In3Al2Sb5 (space group R3m), (11-20) surface, 9.0 Å film by HSE06 => mean distance to the nearest neighbour 2.724 Å, distance between the film's outermost nuclei 7.652 Å, shortest distance between two atoms 2.650 Å
HgGeSe (space group Pmn21), (110) facet, 9.9-Å-thick slab by PBEsol => mean distance to the nearest neighbour 2.640 Å, distance between the film's outermost nuclei 7.928 Å, shortest distance between two atoms 2.450 Å